First-principles data

r²SCAN run on Sr2PdAg (Fm-3m), (110) surface, 10.6 Å film finished: surface energy σ = 0.56 J/m²
LDA run on Pb5Se4Te (Immm), (100) surface, 8.7 Å film (remark: doubtful: it includes the strain energy of another functional's geometry) finished: surface energy σ = 0.43 J/m²
r2SCAN+rVV10 run on Zr2NiAsP (P63/mmc), (11-20) surface, 5.7 Å film finished: surface energy σ = 2.10 J/m²
HSE06 run on potassium silver vanadium oxide (KAg2VO4) (#121), (100) facet, 8.7 Å film finished: surface energy σ = 0.33 J/m²
HSE12 run on magnesium lead selenide (Mg3Pb4Se7) (#12), (110) facet, 8.0 Å film (remark: doubtful: it includes the strain energy of another functional's geometry) finished: surface energy σ = 0.26 J/m²
PET-OMAD-S (machine-learned potential) run on Ti-Rh-Ga compound TiRh5Ga4 (#123), (110) facet, 4.2 Å film finished: surface energy σ = 1.60 J/m²
r²SCAN run on Hf-Pt-Zn compound Hf5PtZn4 (#123), (101) facet, 9.7 Å film finished: surface energy σ = 2.00 J/m²
HSE06 run on Fe-Co-Ni compound Fe3Co2Ni (#156), (11-20) facet, 4.9 Å film (remark: not the ground state; doubtful: it includes the strain energy of another functional's geometry) finished: surface energy σ = 1.64 J/m²
HSE12s run on SrSnS2 (P21/m), (010) surface, 10.4 Å film (remark: doubtful: it includes the strain energy of another functional's geometry) finished: surface energy σ = 0.59 J/m²
PBEsol run on V-W compound VW (#74), (001) facet, 8.7 Å film finished: surface energy σ = 3.20 J/m²
r²SCAN run on Sc-Pd-Ag compound Sc2Pd2Ag (#127), (100) facet, 3.7 Å film finished: surface energy σ = 1.51 J/m²
N12-SX run on Al2O7Si2 (#14), (010) facet, 14.0 Å film (remark: doubtful: it includes the strain energy of another functional's geometry) finished: surface energy σ = 1.18 J/m²